Simulation summary

We ran DFT-r2SCAN on a pair made of a substitutional bismuth atom and a substitutional carbon atom in diamond cubic Si (spin magnetic moments of 1 and 0 μB in charge states 0 and -1, respectively) (remark: such barriers missed their lab check, and real ones can be far lower) and found that its height of the crossing point above the initial-state minimum in the configuration coordinate diagram, electron capture at q = 0 is 0.01 eV, its Marcus barrier height for electron trapping at the defect with charge 0 is 0.01 eV and its Marcus hole-capture barrier, q = -1 is 0.95 eV.
We ran DD-r²SCAN on interstitial hydrogen in rhombohedral LaAlO₃ (spin magnetic moments of 1 and 0 μB in charge states 0 and -1, respectively) (remark: one charge is never the lowest (negative U); one vibration describes it poorly; from an extrapolated curve; such barriers missed their lab check, and real ones can be far lower) and found that its height of the crossing point above the initial-state minimum in the configuration coordinate diagram, electron capture at q = 0 is 0.02 eV.
When a pair made of a boron-on-silicon substitution and a missing silicon atom in zincblende Si₀.₅Ge₀.₅ (alloy with ordered site occupancy, spin-only moment 2 μ_B at charge state -1, 1 μ_B at charge state -2) is calculated with DFT-HSE06 (remark: the spin is unsure; the pair isn't bound at some charges; from an extrapolated curve; such barriers missed their lab check, and real ones can be far lower), the classical activation energy for hole capture at charge -2, from the CC diagram is 0.47 eV.
We ran HISS on a pair made of a nitrogen-on-carbon substitution and an oxygen-on-carbon substitution in 4H-SiC (at two h-type C lattice sites, spin moment 1 μB in the +2 charge state and 0 μB in the +1 charge state, the +1 state being metastable rather than the lowest-energy form) (remark: the pair isn't bound at some charges; such barriers missed their lab check, and real ones can be far lower) and found that its classical activation energy for hole capture at charge +1, from the CC diagram is 0.18 eV and its Marcus hole-capture barrier, q = +1 is 0.41 eV.
We ran DFT-r2SCAN on a pair made of a substitutional carbon atom and a substitutional nitrogen atom in α-Ge (spin magnetic moments of 1 and 0 μB in charge states 0 and -1, respectively) (remark: such barriers missed their lab check, and real ones can be far lower) and found that its height of the crossing point above the initial-state minimum in the configuration coordinate diagram, electron capture at q = 0 is 0.11 eV, its Marcus barrier height for electron trapping at the defect with charge 0 is 0.08 eV and its Marcus hole-capture barrier, q = -1 is 0.03 eV.
When interstitial tungsten in monoclinic HfO₂ in P2₁/c (spin magnetic moments of 1 and 0 μB in charge states +1 and 0, respectively) is calculated with HISS (remark: the spin is unsure; such barriers missed their lab check, and real ones can be far lower), the height of the crossing point above the initial-state minimum in the configuration coordinate diagram, electron capture at q = +1 is 0.07 eV and the Marcus barrier height for electron trapping at the defect with charge +1 is 0.05 eV.
When a pair made of a nitrogen-on-arsenic substitution and interstitial hydrogen in cubic GaAs (total spin moment of 1 μB in the 0 charge state and 0 μB in the -1 charge state, with a metastable structure in the -1 charge state) is calculated with DFT-r2SCAN (remark: one charge would lose its carrier to a band; from an extrapolated curve; such barriers missed their lab check, and real ones can be far lower), the classical activation energy for hole capture at charge -1, from the CC diagram is 0.58 eV.
We ran DFT-r2SCAN on a pair made of a missing oxygen atom and a missing oxygen atom in ordered Hf₀.₅Zr₀.₅O₂ in Pc (two O sites: 2 Hf + 1 Zr at d̄ = 2.11 Å, and 2 Hf + 2 Zr at d̄ = 2.19 Å, M = 1 μB (q = +3), 0 μB (q = +2), metastable at q = +3) (remark: one charge is never the lowest (negative U); the pair isn't bound at some charges; the host also self-traps holes; such barriers missed their lab check, and real ones can be far lower) and found that its classical activation energy for hole capture at charge +2, from the CC diagram is 1.01 eV and its Marcus hole-capture barrier, q = +2 is 0.99 eV.